Simulation summary

At the r²SCAN+D3(BJ)-ATM+SOC level, orthorhombic Ti$_2$W$_2$C$_3$ (Imm2, No. 44) shows a formation energy from the elements of -0.53 eV/atom.
According to HSE06, orthorhombic SnCSi$_6$ (Pmm2, No. 25) has a formation energy from the elements of 0.28 eV/atom.
According to r²SCAN+rVV10, Hf2ZrMoSe8 (C2/m) (remark: not the ground state) has a formation energy from the elements of -1.25 eV/atom.
At the PBEsol level, cubic InCuSn (F-43m, No. 216) shows a formation energy from the elements of -0.03 eV/atom.